Computed values

Formula  Space group  System  Functional  Remark  Result
Ti2CoZn  P4/mmm, tetragonal  -  PET-OMat-S (machine-learned potential)  -  average volume per atom 14.4 Å3/atom
C4H4Cl2  P-1, triclinic  at 4.5 gigapascals  PBEsol+D3  doubtful  hole eff. mass (directional harmonic avg.) 1.921 mₑ